DFT results

compound; symmetry; method; result
AcRePO; P4/nmm; r2SCAN; "ε2^inter(0.5 eV) 2.1; ε2^inter(0.75 eV) 6.2; ε2^inter(1 eV) 9.8; ε2^inter(1.25 eV) 7.3; ε2^inter(1.5 eV) 7.2; ε2^inter(2 eV) 4.1"
LaMg2PtSi; I4mm; r2SCAN; "ε2^inter(3 eV) 11; ε2^inter(5 eV) 7.1"
Ca2NiRuGe2; P-4m2; r2SCAN; "ε2^inter(3 eV) 8.8; ε2^inter(5 eV) 5.2"
Sr2PdGe3; Fmmm; r2SCAN; "ε2^inter(3 eV) 11; ε2^inter(5 eV) 6.1"
Mg6PdSn2; P-62m; r2SCAN; "ε2^inter(0.5 eV) 59; ε2^inter(0.75 eV) 28; ε2^inter(1 eV) 17; ε2^inter(1.25 eV) 26; ε2^inter(1.5 eV) 28; ε2^inter(2 eV) 35"
beta-yttrium trialuminide; -; r2SCAN; "ε2^inter(0.5 eV) 60; ε2^inter(0.75 eV) 33; ε2^inter(1 eV) 31; ε2^inter(1.25 eV) 33; ε2^inter(1.5 eV) 33; ε2^inter(2 eV) 28"
Sc3NiRh2Ga3; P-62m; r2SCAN; "ε2^inter(3 eV) 14; ε2^inter(5 eV) 8.3"
CaPd2Zn2; I4/mmm; r2SCAN; "ε2^inter(3 eV) 7.7; ε2^inter(5 eV) 4.0"
ScGa5; Cmmm; r2SCAN; "ε2^inter(3 eV) 17; ε2^inter(5 eV) 6.2"
CaPt2Sn2; P21/m; r2SCAN; "ε2^inter(0.5 eV) 60; ε2^inter(0.75 eV) 54; ε2^inter(1 eV) 38; ε2^inter(1.25 eV) 33; ε2^inter(1.5 eV) 28; ε2^inter(2 eV) 15"
CaAgAu4; F-43m; r2SCAN; "ε2^inter(0.5 eV) 52; ε2^inter(0.75 eV) 30; ε2^inter(1 eV) 36; ε2^inter(1.25 eV) 48; ε2^inter(1.5 eV) 22; ε2^inter(2 eV) 11"
Sc4MgPd3; P4/mmm; r2SCAN; "ε2^inter(0.5 eV) 65; ε2^inter(0.75 eV) 40; ε2^inter(1 eV) 23; ε2^inter(1.25 eV) 13; ε2^inter(1.5 eV) 8.6; ε2^inter(2 eV) 7.0"